Calculated properties

At the LAK ΔSCF on r²SCAN geometries level, an O atom (neighbours Ga at 1.88 Å (which has 4 O), In at 2.04 Å (4 O), In at 2.19 Å (4 O); 3.09 Å from the defect) at an O vacancy (charge +2; the missing O was bonded to 1 In, 1 Ga and 1 Zn; nearest metals In at 2.4 Å, Zn at 2.5 Å, Ga at 3.0 Å, Ga at 3.4 Å and Zn at 3.8 Å) in amorphous InGaZnO4 of low density (4.75 g/cm³) (remark: not checked against measurements; a learned potential made the glass; includes a lasting rearrangement of the glass; without the cell's charged background, about 0.2 eV higher per unit of positive charge) shows a core-level O 1s binding-energy shift (relative to its element's mean in the defect-free film) of 0.52 eV.
At the PBEsol level, Pd_Cu at the 1/2⟨110⟩ edge dislocation in Cu in #225 (b = 1/2⟨110⟩, line direction ⟨112⟩, slip plane (111), defect spacing of 8.7 Å along the line) shows a distance from Pd to its nearest atom (in the bulk) of 2.56 Å and a Löwdin charge of Pd (in the bulk) of -0.21 e.
According to binary-encounter-Bethe (BEB) theory on Hartree-Fock orbitals with an ωB97M-V threshold, gaseous Li(O2CH) (name: (formato)lithium) (remark: not checked against measurements) has a total electron-impact ionization cross section at 12 eV of 0.118 Å², a total electron-impact ionization cross section at 15 eV of 0.685 Å², a total electron-impact ionization cross section at 20 eV of 1.80 Å², a total electron-impact ionization cross section at 30 eV of 3.68 Å², a total electron-impact ionization cross section at 50 eV of 5.44 Å² and a total electron-impact ionization cross section at 70 eV of 6.02 Å².
According to HSE06 ΔSCF on r²SCAN geometries, a technetium dopant on a silicon site (Tc_Si) in zinc-blende SiGe in #216 (an ordered alloy, charge -1, atom: Si with 4 Ge at 2.40 Å, 3.9 Å from the defect) (remark: such values missed their lab check; one k-point can split like atoms by about 0.3 eV; the frozen core may make Si's shifts 10 to 20% too large) has a core-level Si 2p binding-energy shift (relative to the perfect crystal) of -0.37 eV.
At the r²SCAN+rVV10 level, HF/a-Al2O3 (coverage 7.2 nm⁻², clean starting surface) (A = 1.11 nm² per surface cell) (remark: a rebuilt layer, which a real surface needn't reach; one patch of a glass that a learned potential made) shows a number of broken back bonds in the cell of 6.
At the scalar-relativistic r²SCAN level, an isolated pair of neutral Kr atoms (lowest electronic state found, head-on collision, by centre-of-mass energy) (remark: this method missed its lab check on noble gases' repulsion below 80 eV) shows a distance of closest approach (at 1000 eV) of 0.624 Å and a distance of closest approach (at 3000 eV) of 0.4389 Å.
According to one-shot HSE06 on r²SCAN+rVV10 orbitals and geometries, a slab model of the orthorhombic Pca21 Hf0.5Zr0.5O2 (011) surface (free-standing, 8 cation layers) (polar c axis, layer-by-layer Hf/Zr ordering, OH⁻ and H⁺ adsorbed on the positive and negative faces respectively, each at 2 per 37 Å²) (remark: not checked against measurements; includes the effect of the field from its faces' net charge) has an excess energy per surface area (mean of both faces, relative to the crystal and free H2O at 0 K) of 1.063 J/m² and an energy relative to the bulk monoclinic (P21/c) phase and free H2O at 0 K of 377.0 meV per cation.
According to ωB97X-D3(BJ), gaseous Zr(MeCp)2Me(OMe)⁻ (doublet, anion of: methoxo(methyl)bis(methylcyclopentadienyl)zirconium) (remark: the ion is at best metastable) has a MeCp-Zr-MeCp angle of 135 degrees, a smallest MeCp-Zr-O angle of 106 degrees and a largest MeCp-Zr-O angle of 108 degrees.
According to PBEsol, Os on Al's site in Os2Al3 in I4/mmm (the 2a Al site) has a local magnetic moment of the Os defect atom along the cell's of 0.93 μB.
At the rev-vdW-DF2 level, cleavage of oxygen from surface-bound OSiO, with SiO and O both staying adsorbed, on CoSi2(111) terminated by silicon (remark: not checked against measurements) shows a reaction energy (each species adsorbed separately) of 1.18 eV.
At the r²SCAN-D4//ωB97X-D3(BJ) level, Cl atom loss from gaseous SiH3Cl to form SiH3 (remark: not checked against measurements) shows a bond dissociation energy at 0 K of 4.52 eV.
At the r²SCAN+rVV10 level, an O atom (in C5MoO5; bonded to C; one of 5 alike) of reacted Mo(CO)6 (split into C5MoO5 (on Ni and Si) and CO (on Ni)) on bare NiSi (010) substrate (Pnma axes, b < a, c) (at a coverage of 0.89/nm²) (remark: the thin slab distorts; the surface is metastable, as it has a lower form; other products may be lower) shows a bond length O-C of 1.14 Å and a height above the adsorbate-free surface's top heavy atom of 5.6 Å.
At the rev-vdW-DF2//r²SCAN+rVV10 level, the reaction O-SiI3* + H → O-SiI2* + HI (ligand's removal by a hydrogen atom; following O-H* + SiI4 → O-SiI3* + HI; the grafted Si is bonded to one O of the surface) on α-cristobalite SiO2(101) with 4.9 single silanols per nm² (1.63 nm² cell) (remark: not checked against measurements) shows a reaction energy (from the separated reactants to the separated products) of -0.28 eV, a reaction energy (from the separated reactants to the adsorbed products, before desorption) of -0.64 eV and a desorption energy of the gaseous product of 0.36 eV.
At the r²SCAN + a Boltzmann size-effect model level, beta-AlLi in #227 ((110) single crystal, transport along [1-10], fully diffuse surface scattering (p = 0)) (remark: not checked against measurements; its bulk resistivity comes from a calculation that missed its lab check) shows a thin-film resistivity at 295 K (5 nm thick) of 77.4 μΩ cm, a thin-film resistivity at 295 K (10 nm thick) of 58.8 μΩ cm and a thin-film resistivity at 295 K (20 nm thick) of 48.7 μΩ cm.
At the r²SCAN+rVV10 level, an unsupported (201) nanosheet comprising 8 cationic layers of antipolar Pbca-ZrO2 (indices in the a, b, c = 10.1, 5.3, 5.1 Å setting, adsorbate-free) (remark: not checked against measurements; the k-mesh can miss a band edge) shows an ionisation energy (mean of both faces) of 6.08 eV, an electron affinity (mean of both faces) of 2.04 eV and a calculated band gap (counting any surface states) of 4.04 eV.
At the PBEsol (partly with r²SCAN force constants) + T-matrix and Boltzmann transport level, interstitial B in wurtzite GaN in P63mc (charge +3, no free-carrier scattering, averaged over directions) (remark: the same calculation in r2SCAN missed its lab check on dopants that give free carriers; the defect's scattering is probably a little low; from a small supercell, whose images affect the defect strongly; rough, as an atom is too loosely held to be harmonic; the force constants are rough) shows a lattice thermal conductivity at 300 K (1e17 defects/cm³) of 221 W/(m K), a lattice thermal conductivity at 300 K (1e18 defects/cm³) of 200 W/(m K), a lattice thermal conductivity at 300 K (1e19 defects/cm³) of 132 W/(m K) and a lattice thermal conductivity at 300 K (1e20 defects/cm³) of 45.3 W/(m K).
At the PBEsol on r²SCAN+rVV10 geometries level, a free-standing (001) film of 6 cation layers cut from polar orthorhombic (Pca21) HfO2 (polar axis c, with 1 × (O replaced by N on the positive face and H⁺ added on the negative face) per 26 Å² cell) (remark: not checked against measurements) shows a surface energy (mean of both faces, relative to the crystal and free NH3 and H2O at 0 K) of 2.32 J/m², an energy relative to the bulk monoclinic (P21/c) phase and free NH3 and H2O at 0 K of 693.4 meV per cation and an energy of the crystal that it was cut from relative to the bulk monoclinic (P21/c) phase of 60.0 meV per cation.
At the r²SCAN+rVV10//rev-vdW-DF2 level, Ru(OH)(a) → Ru(a) + OH(a) on the (10-11) face of ruthenium (remark: this method puts whole depositions too far uphill) shows a reaction energy (each species adsorbed separately) of 0.12 eV.
At the PBEsol + non-self-consistent spin-orbit coupling on rescaled r²SCAN geometries level, a suspended (0001)-oriented film, 1.11 nm in thickness, of MoP in #187 (7-atomic-layer slab, Mo termination on both surfaces, ordered O overlayer adsorbed on the upper one at a coverage of 5.5 atoms/nm², 300 K, current ∥ [11-20]) (remark: not checked against measurements) shows a ballistic conductance per width of 7.43 G₀/nm, a ballistic conductance per cross-sectional area of 0.521 ×10¹⁵ S/m², a ratio to the bulk's ballistic conductance per area of 0.830, a ratio to the bulk's conductivity (at the same constant relaxation time) of 0.356 and a ratio to the clean film's ballistic conductance (along the same crystal direction) of 0.773.
According to PBE0-D3(BJ)//ωB97X-D3(BJ), gaseous HfF(NH3)⁻ (triplet, anion of: amminefluorohafnium) (remark: the singlet is spin-contaminated, so the true gap is probably about twice this; a ground state's spin is unsure; more diffuse functions might bind the anion more) has an electronic energy of the singlet relative to the triplet of 0.03 eV.
At the ωB97M-V/SMD//B3LYP-D4 level, Cl⁻ attack on an In(OH)2(H2O)-OIn(OH)2(H2O) cluster representing In2O3 with In–O bond rupture in aqueous medium (plus 3 explicit H2O, etchant conc. 1 M, route beginning with attachment of the incoming group to the metal) (remark: this method missed its lab check; includes the metal's uptake of water; the metal may hold too few waters; forms with a further bridge, which can be much lower, were left out) shows a Gibbs energy of the reactant complex relative to the separated reactants (25 °C) of -28.0 kJ/mol, a Gibbs energy of the first transition state relative to the separated reactants (In-Cl forms, 25 °C) of -18.8 kJ/mol, a Gibbs energy of the intermediate relative to the separated reactants (with the bond whole and a new group other than water on the metal, 25 °C) of -50.8 kJ/mol, a Gibbs energy of the second transition state relative to the separated reactants (In-O breaks, 25 °C) of -2.9 kJ/mol and a Gibbs energy of the product complex relative to the separated reactants (25 °C) of -10.2 kJ/mol.
According to LDA, rutile-type TiO2 with 2 substitutional La on the Ti sublattice and 1 vacancy on the O sublattice per 8-formula-unit cell (most stable of the configurations tested, unstressed P1 structure, axes as in ideal rutile with a ≤ b) (remark: not checked against measurements; the rutile cell is probably only metastable; the rutile cell is partly reconstructed; undoped rutile TiO2 comes out much too soft; includes local shifts around the defects) has a mean polar displacement of Ti along a of 0.033 Å, a mean polar displacement of Ti along b of 0.023 Å, a mean polar displacement of Ti along c of 0.047 Å and an ionic polarization from formal charges of 7.9 μC/cm².
At the transition-state theory on RPBE//r²SCAN+rVV10 level, the etch step (*N)2Si(OH)2 + H2O(g) → (*N)Si(OH)3 + *NH (H2O breaking the Si-N back bond; once the site has reacted with 1 H2O; the site also has a dative bond to *NH2) on β-Si3N4(0001) with a NH2 coverage of 6.0 nm⁻² and a NH coverage of 6.0 nm⁻² (A = 1.50 nm² per surface cell) (remark: r2SCAN+rVV10 missed its lab check on barriers; a higher saddle may lie on the way; a lower path may exist) shows a log10 of the rate of crossing the barrier in s⁻¹ (from the gas at 1 Torr, per free site, 25 °C) of -19.0, a log10 of the rate of crossing the barrier in s⁻¹ (from the gas at 1 Torr, per free site, 250 °C) of -10.1, a log10 of the rate of crossing the barrier in s⁻¹ (from the gas at 1 Torr, per free site, 600 °C) of -5.3, a log10 of the rate constant of crossing the barrier in s⁻¹ (from the adsorbed state, 25 °C) of -12.0 and a log10 of the rate constant of crossing the barrier in s⁻¹ (from the adsorbed state, 250 °C) of -1.8.
At the r²SCAN+rVV10 level, the etch step (*Ge)2(*GeCl)SiCl → the surface without it + SiCl2(g) (SiCl2 leaving, with its neighbour's Cl; Ge in place of three of the site's Si neighbours) on (2×1) Si(100) with Cl on every dimer atom, one each (A = 1.18 nm² per surface cell) (remark: this method missed its lab check on desorption; for the first to leave a perfect terrace) shows a reaction energy (to the separated products) of 4.34 eV and a desorption energy of the gaseous product of 0.59 eV.
According to transition-state theory on HSE06-D3(BJ)//r²SCAN+rVV10, the reaction AsH3 → AsH2* + H* (with the H going to the surface's N or O, opening one of the surface's Si-N bonds) on amorphous Si2N2O with surface coverages of 1.7 nm⁻² for NH2, 3.4 nm⁻² for OH and 3.4 nm⁻² for NH (10 Pa gas pressure, 1.18 nm² cell) (remark: r2SCAN+rVV10 missed its lab check on sticking probabilities; its edge-sharing tetrahedra may be unusually reactive; one patch of a glass that a learned potential made; the product can fall back, so it assumes a further step that takes 1 s; the slab has a lower form) has a log10 of the net rate per site in s⁻¹, ignoring competing reactions (150 °C) of -17.0, a log10 of the net rate per site in s⁻¹, ignoring competing reactions (250 °C) of -13.5, a log10 of the net rate per site in s⁻¹, ignoring competing reactions (350 °C) of -11.4 and a log10 of the net rate per site in s⁻¹, ignoring competing reactions (450 °C) of -11.0.
At the r²SCAN with HSE06 band edges level, Cr on Ga's site in alpha-Ga2O3 in R-3c (remark: this method missed its lab check on levels) shows a zero phonon line (electron capture at charge +1) of 2.73 eV, a relaxation energy (electron capture at charge +1) of 0.95 eV, a mean phonon energy (electron capture at charge +1) of 77 meV, a lower bound on the Huang Rhys factor (electron capture at charge +1) of 12.3, a classical barrier to nonradiative capture (electron capture at charge +1) of 0.84 eV and an emission width at 300 K (electron capture at charge +1) of 0.67 eV.
According to a mean-field microkinetic model on r²SCAN+rVV10//rev-vdW-DF2 (worse than guessing on published processes), deposition of rhodium on Rh(111) by thermal ALD cycles of Rh(CF3COCHCOCF3)(CO)2/B2H6 (doses: 10 Pa for 2 s then 100 Pa for 10 s, with 5 s purges, hfac: hexafluoroacetylacetonate) (remark: this model missed its lab check; the model has no sink for the precursor's carbon, so any that stays limits growth; saturation is unsure, as dense layers rebuild the surface; the slab's lower magnetic state isn't used; no growth of Rh, with solid B13C2 favoured; that may be false, as this functional puts deposition too far uphill) has a net Rh growth per cycle (100 °C) of 0.00 atoms/nm².
According to a collision-limit estimate on ωB97M-V//PBE0-D3(BJ), the gas-phase reaction Ca(nacnac)2 → Ca(nacnac) + nacnac (nacnac: N,N'-dimethyl-2,4-pentanediiminato) (remark: not checked against measurements) has a log10 of an upper bound on the high-pressure rate constant in s⁻¹ (200 °C) of -26.7, a log10 of an upper bound on the high-pressure rate constant in s⁻¹ (300 °C) of -18.4 and a log10 of an upper bound on the high-pressure rate constant in s⁻¹ (400 °C) of -12.6.
According to scalar-relativistic r²SCAN, an isolated Al⁰–Tc⁰ atom pair (pair potential normalized to the Coulomb repulsion of the bare nuclei, lowest electronic state obtained) (remark: not checked against measurements) has a screening function (0.5 Å apart) of 0.0671, a screening function (0.6 Å apart) of 0.0452, a screening function (0.7 Å apart) of 0.0322 and a screening function (0.8 Å apart) of 0.0235.
At the ωB97M(2) with measured sublimation enthalpies and rev-vdW-DF2's formation energy of the solid level, the reaction 1/2 [Al(N(CH3)2)3]2(g) + RuO4(g) + 11/2 H2(g) → RuAl(s) + 3 HN(CH3)2(g) + 4 H2O(g) (remark: the same calculation in ωB97M-V missed its lab check) shows a reaction enthalpy at 298 K of -6.55 eV.
At the PBE0-D3(BJ) level, gaseous NbH(OEt)4 shows a Nb-H distance (centre to ligand) of 1.773 Å, a shortest Nb-O distance (centre to ligand) of 1.880 Å, a longest Nb-O distance (centre to ligand) of 1.890 Å, an intrinsic atomic orbital charge on the central Nb of 1.60 e and a Bader charge on the central Nb of 2.66 e.
According to r²SCAN+rVV10, initially unpassivated, dimerized germanium (100) in the buckled p(2×2) structure, after taking up 4.7 HCl per nm² by adsorption (A = 1.28 nm² per surface cell) (remark: a rebuilt layer, which a real surface needn't reach) has a number of broken back bonds in the cell of 2.